First-principles data

formula, system, functional, remark, oxygen–nitrogen bond distance to the surface [Å], H···A distance as acceptor A in N–H···A [Å], height h above the top non-H atom of the adsorbate-free slab [Å]
"β-Si3N4(10-10) (4.5 NH2/nm², 4.5 NH/nm²)", "O atom (bonded to N of the surface; accepting an H bond from N) of reacted O3 (split into H2NO (with NH2 from the slab, with no bond to the surface) and O2 (on Si)), coverage 0.76 × 10¹⁴ cm⁻²", r2SCAN+rVV10, other products may be lower, 1.28, 2.18, 0.8